First-principles data

When [RuO₄]⁻(aq) (tetrahedral, doublet) is calculated with B3LYP-D4/C-PCM with no outer waters, the Ru–O distance (terminal oxo) is 1.724 Å.